At the r2SCAN with HSE06 band edges level, gallium-site yttrium (Y(Ga)) in wurtzite gallium nitride shows a single stable charge state of the dopant of 0.00 e.
According to DD-RSH-CAM, Sn on Ge's site in alpha-GeTe (R3m) (remark: this method missed its lab check) has a single stable charge state of the dopant of 0.00 e.
At the r2SCAN with HSE06 band edges level, an interstitial argon atom (Ar(i)) in B3 aluminum arsenide (remark: a lower state may be missing) shows a single stable charge state of the dopant of 0.00 e.